Formula, Space group, System, Method, Remark, Result
"β-Si3N4(0001) surface with OH and NH densities of 6.0 and 6.0 nm⁻², respectively", -, "full inhibitor layer of trimethoxy(propyl)silane (bound by Si(nPr)(OMe)3 + H* → SiC5H13O2* + CH4O), in-plane cell area 1.50 nm², areal density of 2.0 molecules/nm²", r²SCAN+rVV10, one edge is a state of the slab's back; the slab has a lower form; this layer may not form, highest occupied state of the slab referenced to the vacuum level -5.28 eV; E_CBM − E_vac of the slab -0.60 eV
elementary step CH3C(CH2)OH* → CH3C(CH)OH* + H* at the Co/Si-terminated (110) surface of CoSi2, -, -, harmonic transition-state theory on RPBE//rev-vdW-DF2, -, "log10 of the forward rate coefficient in s⁻¹ at 200 °C 7.2; log10 of the forward rate coefficient in s⁻¹ at 300 °C 8.5; log10 of the forward rate coefficient in s⁻¹ at 400 °C 9.4; log10(k_rev/s⁻¹) at 300 °C, per site at unit coverages 7.1; log10 of the reaction probability per gas-surface collision at 300 °C -7.5"
wurtzite AlN alloyed with La at 16.7% of the cation sites, -, "(0001) growth plane, +2% biaxial strain, one quasi-random Al40La8N48 simulation cell, free of domain walls", r²SCAN+rVV10, not checked against measurements, elastic stiffness constant C11 263 GPa; elastic stiffness constant C12 110 GPa; elastic stiffness constant C13 100 GPa; elastic stiffness constant C33 280 GPa; elastic stiffness constant C44 85 GPa
silicon carbide, "F-43m, #216", "substitutional O on the Si site at the (111) extrinsic stacking fault, defect charge of 0", HSE06 on r²SCAN geometries, not checked against measurements, "E_seg at the site nearest the fault plane, negative for binding 0.031 eV; ΔE_seg (most favorable site near the fault, negative = segregation favored) 0.001 eV"
low-density amorphous InGaZnO4 (5.24 g/cm³), -, "O atom (bonded to 1 In, 1 Ga and 1 Zn at 1.85 to 2.09 Å), quenched, defect-free, sample ID 2", r²SCAN with semicore states, such values missed their lab check; a learned potential made the glass, ¹⁷O quadrupole coupling constant (C_Q) -2.93 MHz
"amorphous WO3 with an OH density of 4.1 nm⁻², as a model of native W oxide", -, "reaction O-H* + MoO2Cl2 → O-MoO2Cl* + HCl at a full inhibitor layer of bis(dimethylamino)dimethylsilane (bound by SiMe2(NMe2)2 + 2 H* → SiC4H13N* + C2H7N; 2.0 per nm²), less one molecule per cell,, 1.46 nm² periodic slab model", r²SCAN+rVV10, "not checked against measurements; from a constrained structure, not a true saddle; one patch of a glass that a learned potential made", "saddle-point energy relative to the isolated reactants -0.80 eV; ΔE‡ (from the adsorbed state) 0.63 eV; inhibitor-induced shift in transition-state energy (inhibited minus uninhibited surface, each at its best site) -0.51 eV"
an isolated pair of neutral Pd and Te atoms, -, "lowest electronic state found, spin-unrestricted", scalar-relativistic r²SCAN, -, ⟨S²⟩ at 0.8 Å 0.00; ⟨S²⟩ at 0.9 Å 0.00; ⟨S²⟩ at 1 Å 0.00; ⟨S²⟩ at 1.1 Å 0.00; ⟨S²⟩ at 1.2 Å 0.00; ⟨S²⟩ at 1.3 Å 2.01
oxidation of the Si-Si linkage in Si(SiH3)2(OH)-SiH3 (a molecular model of silicon) in aqueous media with H2O2 as the oxidant, -, "with 2 extra water molecules treated explicitly, 1 mol L⁻¹ etchant, oxidation via a multistep mechanism", DLPNO-CCSD(T)/CBS//B3LYP-D4 plus ωB97M-V/SMD solvation, "this method missed its lab check; in ωB97M-V/SMD it lies below a neighboring minimum, so is no barrier from that side", "G_rel of the 1st TS (Si–O formation with 2-fold H transfer, 25 °C, separated reactants as reference) 101.1 kJ/mol"
"uncoated, contaminant-free fcc Ir(100) with an atomically flat surface", -, p(1×1) cell, r²SCAN + Boltzmann transport, this method missed its lab check, "drift-momentum loss fraction 1 − p on electron scattering (specular = 0) 0.277; excess resistivity × film thickness per surface, thick-film limit 2.05 μΩ cm nm; diffuse scattering fraction 1 - p before relaxation (0 for specular scattering) 0.284; excess resistivity × film thickness per surface, thick-film limit, assuming completely diffuse surface scattering 7.41 μΩ cm nm"
"Si(110), with one H on each top Si atom, after replacing 9.6 H per nm² by Br", -, 1.25 nm² cell, HSE06//r²SCAN+rVV10, "a rebuilt layer, which a real surface needn't reach; r2SCAN+rVV10 missed its lab check on level shifts", highest occupied state of the slab's upper half relative to the vacuum level -6.10 eV; E_CBM − E_vac for the slab's top half -4.56 eV
reaction Ru(PhEt)(chd)* + O* → Ru(cyclo[C(CH2CH2)CHCHCHCHCH])(chd)* + OH* on Ru(10-15), -, "PhEt: ethylbenzene, chd: 1,3-cyclohexadiene", harmonic transition-state theory on r²SCAN+rVV10//rev-vdW-DF2, "the same calculation in rev-vdW-DF2 missed its lab check on barriers; a bond is so stretched that an adsorbate may be little more than its pieces; the barrier may be far too high, as the path may not begin at the reactant's lowest pose", "log10 of the site-normalized forward rate constant in s⁻¹ at unit coverages, 200 °C -6.2; log10 of the site-normalized forward rate constant in s⁻¹ at unit coverages, 300 °C -3.1; log10 of the site-normalized forward rate constant in s⁻¹ at unit coverages, 400 °C -0.9; log10(k_rev/s⁻¹) at 300 °C, per site at unit coverages -0.1"
neutral I atom interacting with a neutral Ta atom in vacuum, -, "zero of energy at infinitely separated atoms, lowest electronic state obtained", scalar-relativistic r²SCAN, "not checked against measurements; lacks spin-orbit coupling, which matters here", interaction energy at a separation of 1.8 Å 9.325 eV; interaction energy at a separation of 2 Å 1.854 eV; interaction energy at a separation of 2.2 Å -1.654 eV; interaction energy at a separation of 2.4 Å -3.097 eV
amorphous In2O3, -, "O atom (bonded to 3 In at 2.11 to 2.15 Å), defect-free, quenched sample 4", r²SCAN, such values missed their lab check; a learned potential made the glass, ¹⁷O quadrupole coupling constant (C_Q) 5.53 MHz; electric field gradient asymmetry parameter 0.28
bare SrO-terminated tetragonal SrTiO3(001), -, "etch step HF(g) → F (on 2 Sr) + H (on 1 O) (HF splitting its H-F bond, starting over Sr and O), in-plane supercell area: 1.21 nm2", rev-vdW-DF2//r²SCAN+rVV10, not checked against measurements, reaction energy ΔEr from the isolated reactants to the product -2.16 eV
D019 Mg3Sn, -, after r2SCAN structural relaxation, PBEsol + Boltzmann transport with a constant mean free path, the same calculation in r2SCAN missed its lab check; a component's sign depends on the scattering that is assumed, "ordinary Hall coefficient R0 at 295 K in a weak field parallel to a (negative for electron-like carriers) -3.35 ×10⁻¹⁰ m³/C; low-field ordinary Hall coefficient RH at 295 K for B ∥ c -1.39 ×10⁻¹⁰ m³/C; ordinary Hall coefficient R0 in the weak-field limit at 295 K, averaged over directions (negative for electron-like carriers) -2.69 ×10⁻¹⁰ m³/C"
an N dangling bond (backed by two Si) near the interface of Si3N4 on Si(001), -, "0.5 Å into the amorphous Si3N4 from interface 2, total charge 0, reaction: N• + H2 → N-H + H", HSE06 + transition-state theory with a kT/h prefactor, "one path at one site in one model; the released atom ends up bonded, not free; a carrier stays in the bands, so the reacting atoms have another charge; not checked against measurements", "log10 of the ZPE-corrected forward rate constant in s⁻¹ at 125 °C 10.6; log10 of the ZPE-corrected forward rate constant in s⁻¹ at 400 °C 11.8; log10(k_reverse [s⁻¹]) at 125 °C, incl. ZPE -6.3; log10(k_reverse [s⁻¹]) at 400 °C, incl. ZPE 1.8"